| Formula | Symmetry | Theory | Bulk modulus [GPa] |
|---|---|---|---|
| Ga4In2N2Sb3As | P1 | PET-OMAD-S (machine-learned potential) | 69 |
| Zr-Nb-Pd compound Zr3NbPd2 | P4/mmm | MACE-MPA-0 (machine-learned potential) | 121 |
| BaBSe3 | P1 | PBEsol | 25 |
| titanium gallium germanide (Ti2GaGe3) | Amm2 | HSE06 | 124 |
| Ta-W-Mo compound Ta3W2Mo | P2/m | PBEsol | 255 |
| potassium silver iridium hydride (K2AgIrH6) | P-3m1 | rev-vdW-DF2 | 23 |
| CaNi2Si | Pmmn | PBEsol | 80 |
| OsPdP | F-43m | HSE06 | 264 |